Computed values

AgAu2Ge [P4/mmm] / DFT (r2SCAN) / formation energy: 0.08 eV/atom
Fe2ZrP2 [P-3m1] / DFT (r2SCAN) / formation energy: -0.78 eV/atom
MoSc6Sb2 [P-62m] / DFT (r2SCAN) / formation energy: -0.60 eV/atom
Sm3NdS6 [P21/m] / r2SCAN+rVV10 / formation energy: -2.40 eV/atom
KCm2NbO6 [C2/m] / DFT (r2SCAN) / formation energy: -3.16 eV/atom
LaAlO3 (lanthanum aluminate) [P-1] / DFT (r2SCAN) / formation energy: -3.53 eV/atom; vs experimental value: LaAlO3 (perovskite, R-3c): formation enthalpy = -1801.6 kJ/mol (298 K)
MnTl2NaBr5 [Cmc21] / r2SCAN+U+rVV10 / formation energy: -1.20 eV/atom
Ga2FeNb6 [P-62m] / DFT (r2SCAN) / formation energy: -0.20 eV/atom
NiV3C [P21/m] / DFT (r2SCAN) / formation energy: -0.31 eV/atom
Fe2Rb8O7 [P21/c] / r2SCAN+U / formation energy: -1.52 eV/atom
Al3CrHf3Ge2 [P-62m] / DFT (r2SCAN) / formation energy: -0.44 eV/atom
Ag2ZnPdF6 [P21/c] / DFT (r2SCAN) / formation energy: -1.66 eV/atom